Calculated properties

crystal, symmetry, system, method, work function Φ [eV]
Ir3Si5, P21/c, "(10-1) surface, ending in 4 Si over Ir", r2SCAN meta-GGA, 4.80
CaIrZn3, P4/nmm, "(110) slab, IrZn2-terminated, with CaZn beneath", r2SCAN meta-GGA, 4.44
ScPtGa, Pnma, "(210) slab, Pt-terminated, with Sc beneath", r2SCAN meta-GGA, 3.95
ZrPtAl, P-62m, "(0001) slab, Zr3Pt-terminated, with Pt2Al3 beneath", r2SCAN meta-GGA, 4.05
Cu2GaAl3, P-4m2, "(001) slab, GaAl-terminated, with Cu beneath", r2SCAN meta-GGA, 4.37
CaAgAu2Ga2, P-3m1, "(01-12) slab, Au-terminated, with Ga beneath", r2SCAN meta-GGA, 3.61
Zr4N3, I4/mmm, "(001) slab, Zr2N-terminated, with Zr beneath", r2SCAN meta-GGA, 3.12
Y2MoCrSi2C, Cm, "(001) slab, Si-terminated, with Y and Cr beneath", r2SCAN meta-GGA, 3.66
4H-BaRuO3, P63/mmc, "(10-11) slab, terminated by 2 O, with Ru beneath", r2SCAN meta-GGA, 4.27
Sc2Mg2PdPt2Zn, P-4m2, "(100) surface, ending in ScMgPtZn over ScMgPdPt", r2SCAN meta-GGA, 3.99
Fe7Al2, P-3m1, "(10-10) slab, Fe2Al-terminated, with Fe2Al beneath", r2SCAN meta-GGA, 4.10
filled skutterudite LaRu4P12, -, "(110) slab, P-terminated, with 2 P beneath", r2SCAN meta-GGA, 4.56